DFT results

RPBE//rev-vdW-DF2 gives the elementary step Hf(NH<sub>3</sub>)F<sub>4</sub>* → HfF<sub>4</sub>* + NH<sub>3</sub>* on HfN(100) with mixed Hf/N termination (remark: this method puts whole depositions too far uphill) a reaction energy at infinite separation of the adsorbed species of 0.08 eV.
r2SCAN+rVV10//rev-vdW-DF2 predicts that the reaction Ir(C2H4)2(Cp)* → Ir(C2H4)(Cp)* + C2H4* on Si-terminated IrSi(011) (axes b < a < c) (remark: this method puts whole depositions too far uphill) has a reaction energy at infinite separation of the adsorbed species of -1.11 eV.
r2SCAN+rVV10//rev-vdW-DF2 predicts that the reaction SiHCl3* → SiHCl2* + Cl* on Ni/Si-terminated NiSi(111) precovered with 1.9 (Cp) per nm² (1.54 nm² cell) (remark: not checked against measurements) has a reaction energy at infinite separation of the adsorbed species of -1.80 eV.
rev-vdW-DF2 predicts that the reaction Al(CH3)2(Cp)* → Al(CH3)2* + (Cp)* on Al-terminated Ni2Al3(10-11) (remark: this method puts whole depositions too far uphill; an adsorbate's ring lies on the surface, and has nearly left its metal) has a reaction energy at infinite separation of the adsorbed species of -0.43 eV.
r2SCAN+rVV10//rev-vdW-DF2 gives CH<sub>2</sub>CHCH* + O* -> CH<sub>2</sub>CCH* + OH* on Rh (100) (remark: not checked against measurements) a reaction energy at infinite separation of the adsorbed species of -0.35 eV.
RPBE//r2SCAN+rVV10 gives the etch step (*Ge)SiCl3 + *Si-Cl → *Ge-*Si + SiCl4(g), where the two that stay were already bonded before the step (SiCl4 leaving, with a neighbour's Cl; once the site has reacted with 2 Cl2; Ge in place of two of the site's Si neighbours) on silicon (100)-(2×1) with a single chlorine on each dimer atom (cell area 1.18 nm²) (remark: not checked against measurements; includes the strain of a crowded layer; the atom is taken from another neighbour than the equation's) a reaction energy (to separated products), optimal site found of -3.87 eV.
rev-vdW-DF2 predicts that the reaction AlH(iPr-amd)* → Al(iPr-amd)* + H* on Al-terminated NiAl(100) (iPr-amd: N,N'-diisopropylacetamidinate) (remark: this method puts whole depositions too far uphill) has a reaction energy at infinite separation of the adsorbed species of 0.04 eV.
RPBE//rev-vdW-DF2 predicts that the reaction HCOOH* → HCOO* + H* on Ru(0001) precovered with 1.9 (Cp) per nm² (1.59 nm² cell) (remark: not checked against measurements) has a reaction energy at infinite separation of the adsorbed species of -1.12 eV.
RPBE//rev-vdW-DF2 gives the elementary step Co(PF<sub>3</sub>)<sub>2</sub>* → Co(PF<sub>3</sub>)* + PF<sub>3</sub>* on CoSi<sub>2</sub>(110) with mixed Co/Si termination (remark: this method puts whole depositions too far uphill) a reaction energy at infinite separation of the adsorbed species of -1.59 eV.
r2SCAN+rVV10//rev-vdW-DF2 gives the reaction AlI* → Al* + I* on Al-terminated Al3Ta(110) precovered with 17.2 Al per nm² (A = 1.4 nm²) (remark: this method puts whole depositions too far uphill) a reaction energy at infinite separation of the adsorbed species of 0.21 eV.
RPBE//r2SCAN+rVV10 predicts that the etch step (*F)(*PF)GaF2 → the surface without it + GaF3(g) (GaF3 leaving; once the site has reacted with 3 F2) on clean (110) surface of GaP (cell area 1.25 nm²) (remark: not checked against measurements) has a ΔE<sub>rxn</sub> including desorption of the products of 0.83 eV and an E<sub>des</sub> of the gaseous product of 0.91 eV.
rev-vdW-DF2 predicts that the reaction MoBr* → Mo* + Br* on Mo/Si-terminated tetragonal MoSi2(110) (remark: this method puts whole depositions too far uphill) has a reaction energy at infinite separation of the adsorbed species of 0.62 eV.
rev-vdW-DF2//r2SCAN+rVV10 gives the etch step (*N)SiF3 + HF(g) + NH3(g) → *NH + NH3(g) + SiF4(g) (HF breaking the last Si-N back bond, with NH3 as the proton's relay; once the site has reacted with 2 HF) on a-Si<sub>3</sub>N<sub>4</sub> with 4.3 NH<sub>2</sub>/nm² and 4.3 NH/nm² (initial d(Si-F) = 1.57, 1.58, 1.59 Å and d(Si-N) = 1.68 Å at the reacting Si, 1.68 Å bond broken, cell area 1.16 nm²) (remark: not checked against measurements; its edge-sharing tetrahedra may be unusually reactive; one patch of a glass that a learned potential made; one site of one small amorphous model; the reference surface relaxed to a lower form; the surface is metastable, as it has a lower form) a ΣE(isolated products) − ΣE(isolated reactants) of -0.80 eV, an energy of the adsorbed products relative to the separated reactants of -2.02 eV and an energy to remove the two co-adsorbed product molecules to the gas phase of 1.22 eV.
rev-vdW-DF2 predicts that the reaction CH2CCN* → CH2CC* + N* on Al/Cu-terminated θ-CuAl2(101) (remark: not checked against measurements; the surface itself rearranges) has a reaction energy at infinite separation of the adsorbed species of -0.82 eV.
r2SCAN+rVV10//rev-vdW-DF2 gives the bond scission of adsorbed CH3N(C)CH2CNC that gives CH3N(C)CHCNC* and H* on cobalt (0001) (remark: not checked against measurements; its magnetic state may differ from rev-vdW-DF2's) a reaction energy at infinite separation of the adsorbed species of -0.35 eV.
r2SCAN+rVV10//rev-vdW-DF2 gives SiBrI<sub>2</sub>(ads) → SiI<sub>2</sub>(ads) + Br(ads) on Si-terminated Mo<sub>5</sub>Si<sub>3</sub>(110) (remark: not checked against measurements) a reaction energy at infinite separation of the adsorbed species of -1.01 eV.